DFT results

Mo((CH3)3CN)2(C2H4)Cl adsorbed on Mo(110) by r²SCAN+rVV10//rev-vdW-DF2 (remark: the same calculation in rev-vdW-DF2 missed its lab check; some starts fell apart, so it may be short-lived) => formation energy (against Mo(s), CH4(g), NH3(g), HCl(g) and H2(g)) 3.10 eV
Ir (Fm-3m), free-standing 3.11 nm thick (111) film, 14 atomic layers, 300 K, current along [10-1], by projection on atomic spheres by r2SCAN => share of the ballistic conductance (layer 7 from the top) 6.7 %
amorphous ternary oxide containing indium and gallium in a mole ratio of 2 to 1, O atom (bonded to 3 Ga; 2.64 Å from the defect) at an O vacancy (charge +2; the missing O was bonded to 3 In and 1 Ga; nearest metals Ga at 2.1 Å, In at 2.2 Å, In at 2.6 Å, In at 2.6 Å and Ga at 3.3 Å) by LAK on r²SCAN geometries (remark: such values missed their lab check; a learned potential made the glass) => quadrupole coupling C_Q of ¹⁷O 4.43 MHz
freestanding anatase (I41/amd) TiO2 (100) slab with 8 cation layers, under -2% biaxial strain, clean surfaces by PBEsol on r²SCAN+rVV10 geometries (remark: not checked against measurements; these methods wrongly put other TiO2 phases below rutile) => energy relative to the bulk rutile (P42/mnm) phase without strain 139.0 meV per cation, energy of the equally strained crystal that it was cut from relative to the bulk rutile (P42/mnm) phase without strain -36.3 meV per cation
the gas-phase ion-pair formation e⁻ + Ir(hfac)(CO) → Ir(CO)⁺ + hfac⁻ + e⁻, hfac: hexafluoroacetylacetonato by ωB97M-V//ωB97X-D3(BJ) (remark: not checked against measurements) => thermochemical threshold energy at 0 K 8.08 eV
atomic N adsorbed on α-cristobalite SiO2(101) with 4.9 single silanols per nm², coverage of 0.61 nm⁻² by ωB97M-V//r²SCAN+rVV10 (remark: the same calculation in r2SCAN+rVV10 missed its lab check; at best metastable, as a reacted form is lower in r2SCAN+rVV10; a bond of the surface opens) => adsorption energy (negative if bound) -0.18 eV, adsorption energy (against half a free N2 molecule) 4.83 eV
amorphous In-Ga-Zn oxide (In:Ga:Zn = 2:1:3), In atom (with a share of the trapped electrons; neighbours O at 2.07, 2.19, 2.24 and 2.34 Å; nearest metal In at 2.98 Å; 3.42 Å from the defect) at an O vacancy holding one H (charge -1; as H on metal; the missing O was bonded to 2 In and 1 Zn; nearest metals Zn at 1.8 Å, In at 2.1 Å, In at 2.3 Å, In at 3.3 Å and In at 3.4 Å) by r2SCAN (remark: such values missed their lab check, which had only other elements; a learned potential made the glass; metals trap two of the electrons, and in HSE06 such forms are almost never as stable as charge +1; includes a lasting rearrangement of the glass; the sign means little, as η is near 1) => quadrupole coupling C_Q of ¹¹⁵In -220 MHz, field-gradient asymmetry η 0.88
Ta(NMe2)5 adsorbed on bare β-Ga2O3(010), coverage 0.73 per nm², intact by r²SCAN+rVV10 (remark: partly dissociated, with a bond stretched by over 18%; the surface is metastable, as it has a lower form; at best metastable, as a reacted form is lower in r2SCAN+rVV10) => deformation energy of the surface 1.68 eV, deformation energy of the adsorbate 4.32 eV, interaction energy of the deformed adsorbate and surface -9.47 eV, nonlocal dispersion term of the adsorption energy -1.14 eV
fluorine–cobalt neutral-atom pair in isolation, lowest-energy electronic state found by scalar-relativistic r²SCAN => highest occupied orbital energy (0.125 Å apart) -7.80 eV, highest occupied orbital energy (0.15 Å apart) -6.31 eV, highest occupied orbital energy (0.2 Å apart) -6.19 eV, highest occupied orbital energy (0.25 Å apart) -6.28 eV, highest occupied orbital energy (0.3 Å apart) -6.60 eV, highest occupied orbital energy (0.35 Å apart) -5.19 eV
wurtzite GaN (P63mc), Cr_{Ga} defect, charge state 0, total spin 3/2, approximate point group C1 by HSE06 => net spin on all the Cr atoms 2.82 electrons, net spin on all the Ga atoms 0.10 electrons, net spin on all the N atoms 0.09 electrons
InGaZnO4 (P2/m), N_{O} defect, Ga and Zn ordered in rows, charge +1, spin 1, on the O site with 2 Ga and 2 Zn at a mean 1.99 Å, about Cs symmetry, nucleus: Ga with 4 O at 1.87 to 2.19 Å and 1 N at 1.95 Å, 1.95 Å from the atom with the most spin by HSE06 (remark: this charge is never the stable one) => quadrupole coupling eQVzz/h of ⁶⁹Ga 12.0 MHz, field-gradient asymmetry η 0.66, net spin on the atom (in its Voronoi cell) -0.007 electrons, net s spin on the atom (in its PAW sphere) -0.010 electrons, net p spin on the atom (in its PAW sphere) -0.016 electrons, net d spin on the atom (in its PAW sphere) 0.008 electrons
amorphous In-Ga-Zn oxide (In:Ga:Zn = 1:2:1), H atom (neighbours Zn at 1.86 Å (which has 3 O), In at 2.09 Å (5 O); nearest O at 2.67 and 2.71 Å; H at 0.930 Å) at an O vacancy holding two H (charge +1; as H2; the missing O was bonded to 2 In, 1 Ga and 1 Zn; nearest metals Zn at 2.3 Å, In at 2.3 Å, In at 2.5 Å, Ga at 2.5 Å and In at 3.3 Å) by HSE06 on r²SCAN geometries (remark: a learned potential made the glass; this form is never the stable one in HSE06) => net s spin on the atom (in its PAW sphere) 0.056 electrons